{"compound": "Co4 Ti5 V1", "space_group": "No. 123", "method": "r²SCAN", "magnetisation μ_0M [T]": 0.11, "degree of spin polarisation at the Fermi energy [%]": 46}
{"compound": "Mn1 Sn2 Zr6", "space_group": "No. 189", "method": "r²SCAN", "magnetisation μ_0M [T]": 0.16, "degree of spin polarisation at the Fermi energy [%]": 36}
{"compound": "modderite (CoAs)", "method": "r²SCAN", "magnetisation μ_0M [T]": 0.15, "degree of spin polarisation at the Fermi energy [%]": 48}
{"compound": "Sc4SnSiN", "space_group": "Cmcm", "method": "r²SCAN", "magnetisation μ_0M [T]": 0.061, "degree of spin polarisation at the Fermi energy [%]": 50}
{"compound": "I6 In1 U1", "space_group": "No. 12", "method": "r²SCAN+rVV10", "magnetisation μ_0M [T]": 0.10, "degree of spin polarisation at the Fermi energy [%]": 80}
{"compound": "bonattite (CuSO4·3H2O)", "method": "r²SCAN", "magnetisation μ_0M [T]": 0.088}
{"compound": "Ti2FeCu", "space_group": "Fm-3m", "method": "r²SCAN", "magnetisation μ_0M [T]": 0.082, "degree of spin polarisation at the Fermi energy [%]": 7}
{"compound": "Se2 Ta2 Te4 W1", "space_group": "No. 156", "method": "r²SCAN+rVV10", "magnetisation μ_0M [T]": 0.001, "degree of spin polarisation at the Fermi energy [%]": 4}
{"compound": "Ca2 Ga1 Ni9", "space_group": "No. 65", "method": "r²SCAN", "magnetisation μ_0M [T]": 0.23, "degree of spin polarisation at the Fermi energy [%]": -54}
{"compound": "AgTi2S4", "space_group": "Fd-3m", "method": "r²SCAN", "magnetisation μ_0M [T]": 0.078, "degree of spin polarisation at the Fermi energy [%]": 72}
{"compound": "N1 Na3 O9 P3 Ti1", "space_group": "No. 1", "method": "r²SCAN+U", "magnetisation μ_0M [T]": 0.054}
{"compound": "La5Sn3Se", "space_group": "P63/mcm", "method": "r²SCAN", "magnetisation μ_0M [T]": 0.039, "degree of spin polarisation at the Fermi energy [%]": 76}
{"compound": "Rh1 Ru1 Si2 Sr2", "space_group": "No. 115", "method": "r²SCAN", "magnetisation μ_0M [T]": 0.047, "degree of spin polarisation at the Fermi energy [%]": 23}
{"compound": "Ge1 Ni9 Ta2", "space_group": "No. 123", "method": "r²SCAN", "magnetisation μ_0M [T]": 0.054, "degree of spin polarisation at the Fermi energy [%]": 20}
{"compound": "Ca2Co17", "space_group": "R-3m", "method": "r²SCAN", "magnetisation μ_0M [T]": 1.46, "degree of spin polarisation at the Fermi energy [%]": -63}
{"compound": "Cr3 Pt12 V1", "space_group": "No. 123", "method": "r²SCAN", "magnetisation μ_0M [T]": 0.50, "degree of spin polarisation at the Fermi energy [%]": 51}
{"compound": "Ni1 Sc5", "space_group": "No. 12", "method": "r²SCAN", "magnetisation μ_0M [T]": 0.088, "degree of spin polarisation at the Fermi energy [%]": 30}
{"compound": "Cr1 In2 O8 Pu1", "space_group": "No. 65", "method": "r²SCAN", "magnetisation μ_0M [T]": 0.32}
{"compound": "Am1 I8 Sn3", "space_group": "No. 156", "method": "r²SCAN+rVV10", "magnetisation μ_0M [T]": 0.17}
{"compound": "PuBr2", "space_group": "P63mc", "method": "r²SCAN+rVV10", "magnetisation μ_0M [T]": 0.76, "degree of spin polarisation at the Fermi energy [%]": 100}
{"compound": "VPt7", "space_group": "I4/mmm", "method": "r²SCAN", "magnetisation μ_0M [T]": 0.12, "degree of spin polarisation at the Fermi energy [%]": 32}
{"compound": "Co1 O7 P2", "space_group": "No. 14", "method": "r²SCAN+U", "magnetisation μ_0M [T]": 0.10}
{"compound": "Cu1 Ni2 Rh1", "space_group": "No. 47", "method": "r²SCAN", "magnetisation μ_0M [T]": 0.57, "degree of spin polarisation at the Fermi energy [%]": -61}
{"compound": "Hf1 Nb2 Ti1", "space_group": "No. 216", "method": "r²SCAN", "magnetisation μ_0M [T]": 0.23, "degree of spin polarisation at the Fermi energy [%]": 32}